| compound | symmetry | theory | remark | bulk modulus [GPa] |
|---|---|---|---|---|
| Ti3Ta3Al2C4 | P3m1 | PET-MAD-S 1.6 (machine-learned potential) | - | 149 |
| Hg2Mg4SeTe5 | P3m1, No. 156 | SOGGA | - | 40 |
| Pt5Li | C2/m | PBEsol | - | 228 |
| Rb2NaTa3O9 | P-3m1, No. 164 | MACE-MPA-0 (machine-learned potential) | - | 179 |
| NiTaO4 | I-4m2 | PET-OMat-S (machine-learned potential) | doubtful: it relaxed to a cell whose proportions differ from the given one's by over 8% | 142 |
| MnAu2Ga | Fm-3m | HSE06 | - | 108 |
| Hf2N2S | P-3m1, No. 164 | PET-OMAD-S (machine-learned potential) | - | 173 |
| SnPbSi | P-3m1, No. 164 | HSE06 | - | 44 |
| MgBe7S5Se3 | P3m1 | PBEsol | - | 83 |
| Y4Pb7Ge | Cm, No. 8 | PBEsol | - | 61 |
| Sc2Se2Te | Immm, No. 71 | LDA | - | 51 |
| YScAlN3 | P3m1, No. 156 | PBEsol | - | 203 |